DFT (r2SCAN) gives a (1 0 0)-oriented surface of cubic AuAl2 [Fm-3m, #225] (fluorite-type structure, 18.0 Å slab, with a stepped cut in a cell of 4.25 × 8.49 Å, for the Al atom 1.09 Å below the outermost atom) a Bader charge of 1.26 e and a shortest Al-Au distance of 2.595 Å.